LAK on r2SCAN geometries predicts that Cu-doped ZnTe (F-43m, 6.25% of Zn sites substituted, 1.1×10²¹ cm⁻³) (periodic doping, neutral charge state, lattice vectors held at pristine r2SCAN+rVV10 values, SOC off) (remark: not checked against measurements) has a ΔE on doping of the lowest split VBM level of -0.600 eV, a share of the valence-band-edge spectral weight in the lowest split level of 11 %, an energy shift upon doping of the second-lowest component of the split valence band maximum of 0.227 eV and a Bloch spectral weight of the second level of the split VBM in order of increasing energy of 87 %.
HSE06 on r2SCAN geometries predicts that hydrogen-doped TiO₂ in the anatase (I41/amd) structure (H on 3.12% of O sites, 1.8×10²¹ H atoms per cm³) (periodic charge-neutral doping, pristine r2SCAN lattice constants, SOC not included) (remark: not checked against measurements) has a ΔE on doping of the lowest split VBM level of -0.145 eV, a share of the valence-band-edge spectral weight in the lowest split level of 7 %, an energy shift upon doping of the second-lowest component of the split valence band maximum of -0.088 eV and a Bloch spectral weight of the second level of the split VBM in order of increasing energy of 78 %.
r2SCAN meta-GGA predicts that Mg-doped cubic BN (F-43m) with 6.25% of the B sites substituted (5.3×10²¹ cm⁻³) (periodic charge-neutral doping, pristine r2SCAN lattice constants, SOC not included) (remark: not checked against measurements) has a ΔE on doping of the lowest split VBM level of -0.999 eV, a share of the valence-band-edge spectral weight in the lowest split level of 20 %, an energy shift upon doping of the second-lowest component of the split valence band maximum of 0.334 eV and a Bloch spectral weight of the second level of the split VBM in order of increasing energy of 74 %.